DFT results

HSE06 predicts that HfTi2Li3 in P4/mmm has a volume of 17.4 Å³/atom.

r2SCAN gives Ba8 P3 Sb1 in Amm2, No. 38 a volume of 37.9 Å³/atom.

MACE-MPA-0 (machine-learned potential) gives Ag2 Sn1 Zn1 in I-4m2, No. 119 a volume of 19.2 Å³/atom.

PET-OMat-S (machine-learned potential) gives SnGe2N4 in Imma (+1% biaxial strain in the (010) plane) a volume of 11.6 Å³/atom.